DFT results

Formula; Case; Theory; Remark; Log10 of the rate constant of the reaction from the adsorbed state in s⁻¹ (250 °C)
OCH3-terminated α-cristobalite SiO2(101) (4.9 OCH3/nm²); "reaction SiMe3(NMe2) → SiMe3* + NMe2* (opening one of the surface's Si-O bonds; SiMe3(NMe2) = (dimethylamino)trimethylsilane), 1.63 nm² cell, gas at 10 Pa"; transition-state theory on HSE06-D3(BJ)//r2SCAN+rVV10; "r2SCAN+rVV10 missed its lab check on sticking probabilities; a lower path may exist; a lower, reacted state exists; with estimated vibrations"; -23.3